- the gas-phase silylation Ti(CH3)2Cp2 + Si2H6 → Ti(SiH3)(CH3)Cp2 + SiH3CH3: r2SCAN-D4//ωB97X-D3(BJ) (remark: not checked against measurements) enthalpy change of the reaction at 298 K -49.2 kJ/mol
- gas-phase formation of WH<sub>4</sub>F<sub>2</sub> and HF from WH<sub>3</sub>F<sub>3</sub> and H<sub>2</sub> by protonolysis: r2SCAN-D4//ωB97X-D3(BJ) (remark: the same calculation in ωB97M-V missed its lab check on transition metals' reaction enthalpies) enthalpy change of the reaction at 298 K 125.0 kJ/mol
- bimolecular oxidative-addition reaction between Ir(CH<sub>2</sub>CHCH<sub>2</sub>)(CO)<sub>3</sub>(g) and CH<sub>3</sub>CH<sub>2</sub>I(g) producing Ir(CH<sub>2</sub>CHCH<sub>2</sub>)(C<sub>2</sub>H<sub>5</sub>)I(CO)<sub>3</sub>(g): PBE0-D3(BJ)//ωB97X-D3(BJ) (remark: the same calculation in ωB97M-V missed its lab check on transition metals' reaction enthalpies) enthalpy change of the reaction at 298 K -38.4 kJ/mol
- gas-phase oxidative addition RhCp(CO) + SiHCl3 → RhH(SiCl3)Cp(CO): r2SCAN-D4//ωB97X-D3(BJ) (remark: the same calculation in ωB97M-V missed its lab check on transition metals' reaction enthalpies) enthalpy change of the reaction at 298 K -249.2 kJ/mol